Compound; Space group; Case; Theory; Result; experiment
Ti2AlC MAX phase; P63/mmc; neutral Al vacancy, 32-atom cell, from the pure elements; SevenNet-l3i5 (machine-learned potential); E_f 2.35 eV; -
ordered W₀.₇₅Mo₀.₂₅S₂; P-6m2; neutral W vacancy defect (Vac_W) (site 1 of 2), 36-atom cell; rVV10; "avg. 1NN radial relaxation around the defect (+ outward, − inward) -0.001 Å; maximum host-atom displacement 0.331 Å"; -
Mo4S3Te4Se; Pm; -; DFT (LDA); cell volume per atom 21.3 A^3/atom; -
(1 0 0) carborundum surface; Pmma; 4.5 Å film; DFT-PBEsol; specific surface energy 1.92 J/m²; SiC (hexagonal, P63mc): mean surface energy = 3 J/m²
ordered Hf₀.₅Ti₀.₅Cl₄; P-1; -; PBE+D3(BJ); E_form -1.80 eV/atom; -
BaSrRuSnO₆; I-4; -; DFT-PBE; magnetization M 0.20 μB per atom; -
caesium silver indium chloride double perovskite; Fm-3m; -; DFT-r2SCAN; E_form -1.69 eV/atom; -
(11-20) ordered InP₀.₅Sb₀.₅ surface; P3m1; 6.6 Å film; PW91; electron affinity 4.24 eV; -